Calculated properties

free-standing (011) slab of monoclinic (P21/c) HfO2 with 8 cation layers, with 2 × (O replaced by 2 F) on each face per 37 Å² cell / one-shot HSE06 on r²SCAN+rVV10 orbitals and geometries (remark: not checked against measurements) / γ_surf (mean of both faces, relative to the crystal and free HF and H2O at 0 K) -0.48 J/m2 / formation energy relative to bulk monoclinic P21/c and gas-phase HF and H2O at 0 K -140.2 meV per cation / oxygen-to-fluorine substitution energy of the bare film per O replaced by 2 F (reactant HF, byproduct H2O, negative if favorable) -2.439 eV / ionization potential change ΔI compared with the bare slab (bulk valence band top to vacuum level, both faces averaged) 3.39 eV
a free-standing (100) film of 6 cation layers cut from monoclinic (P21/c) ZrO2, with 2 × (O replaced by NH) on each face per 28 Å² cell / HSE06 on r²SCAN+rVV10 geometries (remark: not checked against measurements) / γ_surf (mean of both faces, relative to the crystal and free NH3 and H2O at 0 K) 2.58 J/m2 / formation energy relative to bulk monoclinic P21/c and gas-phase NH3 and H2O at 0 K 742.7 meV per cation / ΔE_rxn of the bare slab with NH3, evolving H2O, per O exchanged for NH (negative if exothermic) 0.824 eV